{"compound": "Ba2Al7Ge", "space_group": "P-4m2", "system": "neutral C_i defect, 40 atoms per supercell", "method": "DFT-HSE06", "density of states within about 0.4 eV of the Fermi level [states/eV per atom]": 0.222}